Formula  Case  Method  Remark  (+2/+1) charge transition level above the a-In2O3 VBM [eV]
O vacancy with 2 added F atoms near the amorphous HfO2/amorphous In2O3 interface  0.6 Å into the amorphous In2O3 from interface 1  HISS  one site in one model; a metastable level in HSE06; involves a charge at which the stack's own anions bond to each other; the same calculation in HSE06 missed its lab check  1.62